Calculated properties

- Sn<sub>3</sub>Br<sub>4</sub>I<sub>2</sub> (P-3m1), under biaxial strain of +2% in the (0001) plane: r2SCAN+rVV10 strain perpendicular to the (0001) plane -2.587 %
- LaCuGe (P-6m2), under biaxial strain of +0.75% in the (0001) plane: r²SCAN strain perpendicular to the (0001) plane -0.431 %
- RuCo<sub>3</sub>GeSi<sub>3</sub> (R3), under biaxial strain of -2% in the (0001) plane: PBEsol strain perpendicular to the (0001) plane 1.711 %
- Sr<sub>6</sub>Pt<sub>2</sub>Au (P-31m), under biaxial strain of +2.4% in the (0001) plane: r²SCAN strain perpendicular to the (0001) plane -2.203 %